DFT results

hydroxylated α-cristobalite SiO₂(101) (single silanols, 4.9 OH/nm²), C atom (in C4H10Ga; bonded to 2 H, C and Ga; one of 2 alike) of the adsorbed product of the step O-H* + GaEt3 → O-GaEt2* + C2H6, θ = 0.61 nm⁻² | HSE06 ΔSCF on r2SCAN+rVV10 geometries (remark: its lab check passed, but had no case like this; the product may have lower forms) | binding energy Eb of the carbon 1s level with respect to the vacuum level of the surface without adsorbates (calibrated to one measured line): 289.16 eV